{"formula": "Zr2Sn", "sg": "P63/mmc", "case": "on the lattice of Ti2Sn", "xc": "SevenNet-0 (machine-learned potential)", "B0 [GPa]": 246}
{"formula": "La4PSe3", "sg": "I4/mmm, No. 139", "xc": "DFT-PBEsol", "B0 [GPa]": 78}
{"formula": "V3NiGe2Si2", "sg": "Pmm2", "xc": "MACE-MPA-0 (machine-learned potential)", "B0 [GPa]": 137}
{"formula": "Cu3SbTe4", "sg": "I-42m", "xc": "PET-OMat-S (machine-learned potential)", "B0 [GPa]": 50}
{"formula": "BaSnBi2", "sg": "Cmcm", "xc": "MACE-MPA-0 (machine-learned potential)", "B0 [GPa]": 32}
{"formula": "Pt7Pb", "sg": "Fm-3m", "case": "on the lattice of Pt7Ge", "xc": "DFT-r2SCAN", "B0 [GPa]": 315}
{"formula": "NaTl2TaSe4", "sg": "I-42m, No. 121", "xc": "DFT-PBEsol", "B0 [GPa]": 25}
{"formula": "MgCdTe2", "sg": "P4/mmm, No. 123", "xc": "DFT-PBEsol", "B0 [GPa]": 54}
{"formula": "Zr2AlC MAX phase", "xc": "SevenNet-0 (machine-learned potential)", "B0 [GPa]": 121}
{"formula": "CsScSSe", "sg": "R3m, No. 160", "xc": "SevenNet-l3i5 (machine-learned potential)", "B0 [GPa]": 40}
{"formula": "Zr2In2C", "sg": "R-3m, No. 166", "xc": "PET-OMAD-S (machine-learned potential)", "B0 [GPa]": 94}
{"formula": "LaHg2Cd", "sg": "Fm-3m, No. 225", "xc": "PET-MAD-S 1.6 (machine-learned potential)", "B0 [GPa]": 64}
{"formula": "Ti2RhNi8", "sg": "C2/m", "xc": "MACE-MPA-0 (machine-learned potential)", "B0 [GPa]": 184}
{"formula": "YZrGe", "sg": "P4/nmm, No. 129", "xc": "DFT-PBEsol", "B0 [GPa]": 89}
{"formula": "TaTi2O6", "sg": "P-31c", "xc": "MACE-MPA-0 (machine-learned potential)", "B0 [GPa]": 185}
{"formula": "HfB12", "sg": "Fm-3m, No. 225", "xc": "BEEF-vdW", "B0 [GPa]": 238}
{"formula": "Ti3Co2PtSi3", "sg": "Cm", "xc": "PET-OMat-S (machine-learned potential)", "B0 [GPa]": 146}
{"formula": "ScYSe3", "sg": "P21/m, No. 11", "xc": "DFT-PBEsol", "B0 [GPa]": 36}
{"formula": "Sc5SeO4", "sg": "R-3m, No. 166", "xc": "DFT-r2SCAN", "B0 [GPa]": 155}
{"formula": "ScRu2GeSi", "sg": "I4mm, No. 107", "xc": "SevenNet-0 (machine-learned potential)", "B0 [GPa]": 151}
{"formula": "Zr2CoPtSi2", "sg": "C2/m, No. 12", "xc": "DFT-r2SCAN", "B0 [GPa]": 192}
{"formula": "SrCd3Al2", "sg": "P6/mmm", "case": "on the lattice of SrAg3Al2", "xc": "DFT-PBEsol", "B0 [GPa]": 92}
{"formula": "Zn2In3MnS8", "sg": "R-3m, No. 166", "xc": "SevenNet-l3i5 (machine-learned potential)", "B0 [GPa]": 67}
{"formula": "Ca2Al2S5", "sg": "P-3m1, No. 164", "xc": "HSE06+D3", "B0 [GPa]": 36}